| Crystal | Space group | Functional | Result | experiment |
|---|---|---|---|---|
| U2Zr3SnSb3 | P63/mcm | r²SCAN | density 9.74 g/cm³; cohesive energy 4.96 eV/atom; states at Fermi level 0.787 per eV per atom | - |
| strontium selenite | P2<sub>1</sub>/m | r2SCAN+rVV10 | density 4.76 g/cm³; energy above competing phases -134 meV/atom; cohesive energy 4.75 eV/atom | - |
| Mg2P2Se6 | R-3 | rev-vdW-DF2 | density 4.06 g/cm³; energy above competing phases -63 meV/atom | - |
| potassium scandium molybdate | P-3m1 | r²SCAN | density 3.22 g/cm³; energy above competing phases -12 meV/atom; cohesive energy 5.82 eV/atom | density 3.21 g/cm³ (X-ray density) |